We ran rev-vdW-DF2 on subsurface S_i beneath Co/Si-terminated CoSi2(110) (areal sulfur concentration 1.2 nm⁻², lowest-energy configuration with the atom in the first 2.15 Å below the surface) (remark: metastable, as a structure with a displaced host atom lies over 1 eV lower) and found that its S height above the topmost atoms of the clean surface is -1.69 Å, its shortest S–Co distance is 2.15 Å, its shortest S–Si distance is 2.17 Å and its net Bader charge of S is -0.97 e.
When S substituting for one Si atom in the top layer of Si/Ti-terminated TiSi(210) (lattice parameters b < c < a) is calculated with rev-vdW-DF2, the S height above the topmost atoms of the clean surface is -0.07 Å, the deviation of the sulfur atom from the regular lattice position is 0.17 Å, the shortest S–Ti distance is 2.44 Å, the shortest S–Si distance is 2.63 Å, the net Bader charge of S is -1.24 e and the greatest distance moved by a host atom is 0.13 Å.
We ran rev-vdW-DF2 on a single S_Si substitution in the top atomic plane of the Si-terminated (021) surface of C49-TiSi2 (lattice constants in the order a < c < b) (remark: the real surface would probably be partly covered by its own adatoms) and found that its S height above the topmost atoms of the clean surface is -0.09 Å, its deviation of the sulfur atom from the regular lattice position is 0.09 Å, its shortest S–Si distance is 2.32 Å, its shortest S–Ti distance is 2.61 Å, its net Bader charge of S is -1.13 e and its greatest distance moved by a host atom is 0.10 Å.